r2SCAN+rVV10 gives Cs2Ag2CaCl6 (space group C2/m) a distance to the next valence band of 0.04 eV.